Calculated properties

## polar orthorhombic (Pca21) HfO2 with Zn on 9.38% of the cation sites and compensating vacancies on 4.69% of the O sites, zero stress, single Hf29Zn3O61 SQS, single domain, axis 1 ∥ long axis, axis 3 ∥ P (fluorite reference)
r²SCAN results
remark: not checked against measurements
elastic stiffness coefficient c11 (Voigt notation): 335 GPa
elastic stiffness coefficient c22 (Voigt notation): 370 GPa
elastic stiffness coefficient c33 (Voigt notation): 373 GPa
elastic stiffness coefficient c23 (Voigt notation): 126 GPa
elastic stiffness coefficient c13 (Voigt notation): 108 GPa
elastic stiffness coefficient c12 (Voigt notation): 133 GPa

## wurtzite AlN with La on 25% of the cation sites, with the dopants filling whole columns along c, stress-free, Al36La12N48 cell, single domain
LDA results
remark: not checked against measurements
elastic stiffness coefficient c11 (Voigt notation): 244 GPa
elastic stiffness coefficient c12 (Voigt notation): 128 GPa
elastic stiffness coefficient c13 (Voigt notation): 82 GPa
elastic stiffness coefficient c33 (Voigt notation): 313 GPa
elastic stiffness coefficient c44 (Voigt notation): 69 GPa

## polar orthorhombic (Pca21) HfO2 with 75% Zr on the cation sites, the dopants filling adjacent cation planes in turn, normal to the a axis, cell and ions relaxed to zero stress, Zr24Hf8O64 cell, single-domain state, 1 along the long axis, 3 along P measured from the fluorite phase
r²SCAN results
remark: not checked against measurements
elastic stiffness coefficient c11 (Voigt notation): 365 GPa
elastic stiffness coefficient c22 (Voigt notation): 395 GPa
elastic stiffness coefficient c33 (Voigt notation): 387 GPa
elastic stiffness coefficient c23 (Voigt notation): 128 GPa
elastic stiffness coefficient c13 (Voigt notation): 105 GPa
elastic stiffness coefficient c12 (Voigt notation): 140 GPa

## wurtzite Zn0.67Mg0.33O:Y with 4.17% cation-site substitution and 2.08% of cation sites vacant for charge compensation, unstressed single-domain crystal, disorder represented by a single Zn29Mg16Y2O48 quasirandom cell
HSE06 results
remark: not checked against measurements
elastic stiffness coefficient c11 (Voigt notation): 196 GPa
elastic stiffness coefficient c12 (Voigt notation): 111 GPa
elastic stiffness coefficient c13 (Voigt notation): 94 GPa
elastic stiffness coefficient c33 (Voigt notation): 166 GPa
elastic stiffness coefficient c44 (Voigt notation): 47 GPa

## wz-AlN:Ca,Zr with 4.17% Ca and 4.17% Zr as percentages of all cation sites, unstressed single-domain crystal, disorder represented by a single Al44Ca2Zr2N48 quasirandom cell
r²SCAN results
remark: not checked against measurements
elastic stiffness coefficient c11 (Voigt notation): 363 GPa
elastic stiffness coefficient c12 (Voigt notation): 138 GPa
elastic stiffness coefficient c13 (Voigt notation): 113 GPa
elastic stiffness coefficient c33 (Voigt notation): 327 GPa
elastic stiffness coefficient c44 (Voigt notation): 111 GPa

## wz-GaN:Ca,Hf with 8.33% Ca and 8.33% Hf as percentages of all cation sites, (0001)-oriented film at 0% biaxial strain, single Ga40Ca4Hf4N48 special quasirandom structure, monodomain
PBEsol results
remark: not checked against measurements
elastic stiffness coefficient c11 (Voigt notation): 283 GPa
elastic stiffness coefficient c12 (Voigt notation): 127 GPa
elastic stiffness coefficient c13 (Voigt notation): 104 GPa
elastic stiffness coefficient c33 (Voigt notation): 283 GPa
elastic stiffness coefficient c44 (Voigt notation): 75 GPa

## HfO2, polar orthorhombic Pca21 structure, O sublattice 1.56% vacant with no charge compensation, Hf32O63 cell, single-domain (111) film at 0% equibiaxial strain, index 1 for the long axis and 3 for the direction of polarization with respect to fluorite
r2SCAN+rVV10 results
remark: not checked against measurements
elastic stiffness coefficient c11 (Voigt notation): 410 GPa
elastic stiffness coefficient c22 (Voigt notation): 412 GPa
elastic stiffness coefficient c33 (Voigt notation): 393 GPa
elastic stiffness coefficient c23 (Voigt notation): 132 GPa
elastic stiffness coefficient c13 (Voigt notation): 120 GPa
elastic stiffness coefficient c12 (Voigt notation): 160 GPa

## polar orthorhombic (Pca21) Hf0.5Zr0.5O2 with Ca on 6.25% of the cation sites and compensating vacancies on 3.12% of the O sites, (111) film at 0% biaxial strain, one quasi-random Hf15Zr15Ca2O62 cell, single domain, axis 1 the long one and 3 along the polarization as counted from fluorite
LDA results
remark: not checked against measurements
elastic stiffness coefficient c11 (Voigt notation): 372 GPa
elastic stiffness coefficient c22 (Voigt notation): 378 GPa
elastic stiffness coefficient c33 (Voigt notation): 380 GPa
elastic stiffness coefficient c23 (Voigt notation): 135 GPa
elastic stiffness coefficient c13 (Voigt notation): 134 GPa
elastic stiffness coefficient c12 (Voigt notation): 162 GPa

## polar orthorhombic (Pca21) Hf0.5Zr0.5O2 with Y on 12.5% of the cation sites, Ge on 6.25% of the cation sites and compensating vacancies on 3.12% of the O sites, stress-free, one quasi-random Hf13Zr13Y4Ge2O62 cell, single domain, axis 1 the long one and 3 along the polarization as counted from fluorite
HSE06 results
remark: not checked against measurements
elastic stiffness coefficient c11 (Voigt notation): 295 GPa
elastic stiffness coefficient c22 (Voigt notation): 368 GPa
elastic stiffness coefficient c33 (Voigt notation): 360 GPa
elastic stiffness coefficient c23 (Voigt notation): 115 GPa
elastic stiffness coefficient c13 (Voigt notation): 86 GPa
elastic stiffness coefficient c12 (Voigt notation): 111 GPa

## wurtzite AlN with In on 41.7% of the cation sites, stress-free, one quasi-random Al28In20N48 cell, single domain
HSE06 results
remark: not checked against measurements
elastic stiffness coefficient c11 (Voigt notation): 314 GPa
elastic stiffness coefficient c12 (Voigt notation): 126 GPa
elastic stiffness coefficient c13 (Voigt notation): 103 GPa
elastic stiffness coefficient c33 (Voigt notation): 322 GPa
elastic stiffness coefficient c44 (Voigt notation): 85 GPa

## polar orthorhombic (Pca21) ZrO2 with Ca on 6.25% of the cation sites and W on 6.25% of the cation sites, stress-free, one quasi-random Zr28Ca2W2O64 cell, single domain, axis 1 the long one and 3 along the polarization as counted from fluorite
r²SCAN results
remark: not checked against measurements
elastic stiffness coefficient c11 (Voigt notation): 295 GPa
elastic stiffness coefficient c22 (Voigt notation): 355 GPa
elastic stiffness coefficient c33 (Voigt notation): 354 GPa
elastic stiffness coefficient c23 (Voigt notation): 115 GPa
elastic stiffness coefficient c13 (Voigt notation): 84 GPa
elastic stiffness coefficient c12 (Voigt notation): 109 GPa

## Sc-doped wurtzite AlN (50% of cations replaced), dopants in full columns along [0001], no applied stress or strain, Al24Sc24N48 cell, mono-domain
PBEsol results
elastic stiffness coefficient c11 (Voigt notation): 278 GPa
elastic stiffness coefficient c12 (Voigt notation): 172 GPa
elastic stiffness coefficient c13 (Voigt notation): 139 GPa
elastic stiffness coefficient c33 (Voigt notation): 99 GPa
elastic stiffness coefficient c44 (Voigt notation): 121 GPa

## wurtzite Al0.67Sc0.33N with La on 16.7% of the cation sites, (0001) film at -1% biaxial strain, one quasi-random Al24Sc16La8N48 cell, single domain
r2SCAN+rVV10 results
remark: not checked against measurements
elastic stiffness coefficient c11 (Voigt notation): 208 GPa
elastic stiffness coefficient c12 (Voigt notation): 127 GPa
elastic stiffness coefficient c13 (Voigt notation): 116 GPa
elastic stiffness coefficient c33 (Voigt notation): 209 GPa
elastic stiffness coefficient c44 (Voigt notation): 65 GPa

## wurtzite GaN containing 50 at.% scandium relative to total cations, unstressed single-domain crystal, disorder represented by a single Ga24Sc24N48 quasirandom cell
LDA results
remark: not checked against measurements
elastic stiffness coefficient c11 (Voigt notation): 270 GPa
elastic stiffness coefficient c12 (Voigt notation): 160 GPa
elastic stiffness coefficient c13 (Voigt notation): 136 GPa
elastic stiffness coefficient c33 (Voigt notation): 138 GPa
elastic stiffness coefficient c44 (Voigt notation): 83 GPa

## wurtzite GaN with Mg on 16.7% of the cation sites and Si on 16.7% of the cation sites, stress-free, one quasi-random Ga32Mg8Si8N48 cell, single domain
r2SCAN+rVV10 results
remark: not checked against measurements
elastic stiffness coefficient c11 (Voigt notation): 344 GPa
elastic stiffness coefficient c12 (Voigt notation): 130 GPa
elastic stiffness coefficient c13 (Voigt notation): 99 GPa
elastic stiffness coefficient c33 (Voigt notation): 360 GPa
elastic stiffness coefficient c44 (Voigt notation): 95 GPa

## wurtzite AlN containing 33.3 at.% indium relative to total cations, (0001)-oriented film at -1% biaxial strain, single Al32In16N48 special quasirandom structure, monodomain
r²SCAN results
remark: not checked against measurements
elastic stiffness coefficient c11 (Voigt notation): 340 GPa
elastic stiffness coefficient c12 (Voigt notation): 139 GPa
elastic stiffness coefficient c13 (Voigt notation): 105 GPa
elastic stiffness coefficient c33 (Voigt notation): 354 GPa
elastic stiffness coefficient c44 (Voigt notation): 87 GPa